Simulation summary

aqueous [Ga(OH)4]⁻, tetrahedral, singlet
functional: B3LYP-D4/C-PCM with 12 explicit outer waters
d$_{avg}$(Ga–OH): 1.866 angstrom
⟨n$_{HB}$⟩ donated to outer-shell waters: 4
mean number of H-bonds accepted by the solute from the outer waters: 7